Calculated properties

Within rVV10, a sheet of NiRe2O8 (P-3m1) (2 layers) is found to have an ionization potential (IP) of 7.84 eV.
Within HSEsol, the (010) face of monoclinic Cs2Tl3Cl5 (C2/m) (9.1 Å slab) is found to have an ionization potential (IP) of 5.74 eV.
Within optB86b-vdW, the (010) face of orthorhombic strontium orthogermanate (Fddd) (7.8 Å slab) is found to have an ionization potential (IP) of 5.47 eV.
The (101) face of tetragonal SnGeSe4 (P-42c) (5.0 Å slab) was studied in HSE06, where its ionization potential (IP) equals 6.66 eV.
The (100) surface of NaAg2Cl3 (I4/mmm) (5.8 Å film) was studied in PBEsol, where its ionization potential (IP) equals 5.27 eV.
Within r2SCAN+D3(BJ), a nanosheet of monoclinic In3GaSe3S (Pm) (1-layer) (remark: doubtful) is found to have an ionization potential (IP) of 6.13 eV.
The (010) face of monoclinic Ga3AlBAs5 (Cm) (3.9 Å slab) was studied in r2SCAN+D3(BJ), where its ionization potential (IP) equals 5.55 eV.
Within LDA, the (11-20) surface of BeZn2SeTe2 (P3m1) (8.2 Å film) is found to have an ionization potential (IP) of 5.68 eV.
A (110) film of KNa2P (about 8 Å thick (on the ordered crystal's own axes), with Li for the outermost Na) was studied in PBEsol, where its ionization potential (IP) equals 3.23 eV.
Within MGGAC, a sheet of CdI2-type CaI2 (P-3m1) (1 layer) is found to have an ionization potential (IP) of 7.51 eV.
The (110) face of monoclinic Y2NiF8 (C2/m) (11.0 Å slab) was studied in r2SCAN, where its ionization potential (IP) equals 5.57 eV.
The (001) face of tetragonal AuInTe2 (I-42m) (13.8 Å slab) was studied in optPBE-vdW, where its ionization potential (IP) equals 5.72 eV.
A nanosheet of orthorhombic titanium trisulfide (Cmcm) (2-layer slab) was studied in HSE06+D3, where its ionization potential (IP) equals 5.74 eV.
The (100) surface of Zn2SiF8 (C2/m) (8.7 Å film) was studied in vdW-DF-cx, where its ionization potential (IP) equals 8.37 eV.
Within HISS, a nanosheet of trigonal chromium sulfide chloride (P3m1) (3-layer slab) (remark: doubtful) is found to have an ionization potential (IP) of 8.47 eV.
Within r2SCAN, a nanosheet of tetragonal In2PbF4 (I4/mmm) (4-layer slab) is found to have an ionization potential (IP) of 4.72 eV.